orthorhombic YAuOS in Cmme was studied in PBEsol, where its Debye temperature derived from elastic moduli equals 280.6 K.

tetragonal ScRhCu2 in P4/mmm was studied in PBEsol, where its Debye temperature derived from elastic moduli equals 392.5 K.

Within PBEsol, BaSrAu4 in Immm is found to have a Debye temperature derived from elastic moduli of 151.3 K.

Within r2SCAN, tetragonal MgMoIr2 in P4/mmm is found to have a Debye temperature derived from elastic moduli of 398.3 K.

rhombohedral Sn3PbS8 in R-3 was studied in PBEsol, where its Debye temperature derived from elastic moduli equals 122.3 K.

Within PET-OMAD-S (machine-learned potential), orthorhombic In2GaSb3 in Imm2 is found to have a Debye temperature derived from elastic moduli of 205.5 K.

orthorhombic Sn2Pb2S3Se in Pmmm was studied in LDA, where its Debye temperature derived from elastic moduli equals 246.4 K.

Within PBEsol, orthorhombic Ta2NbB4 in Immm is found to have a Debye temperature derived from elastic moduli of 669.8 K.

tetragonal FrNaHgS2 in I-4m2 was studied in PBEsol, where its Debye temperature derived from elastic moduli equals 162.7 K.

Within PET-MAD-S 1.6+D3(BJ) (machine-learned potential), monoclinic Li2LaBiS4 in P2/m is found to have a Debye temperature derived from elastic moduli of 277.0 K.

Within PBEsol, monoclinic PbBe3TeSSe2 in Cm is found to have a Debye temperature derived from elastic moduli of 250.2 K.

hexagonal SrLiAs in P63/mmc was studied in PBEsol, where its Debye temperature derived from elastic moduli equals 341.4 K.

Within PBEsol, cubic SrLaCdIn in F-43m is found to have a Debye temperature derived from elastic moduli of 203.2 K.

orthorhombic SrCaMg4Zn2Sn2 in Amm2 was studied in PBEsol, where its Debye temperature derived from elastic moduli equals 289.2 K.

CsRbZn2P2 in P-3m1 was studied in PBEsol, where its Debye temperature derived from elastic moduli equals 277.3 K.

trigonal BaNbBiO6 in P312 was studied in PBEsol, where its Debye temperature derived from elastic moduli equals 292.8 K.

Within PBEsol, triclinic Zr2TaNb5S12 in P1 is found to have a Debye temperature derived from elastic moduli of 359.7 K.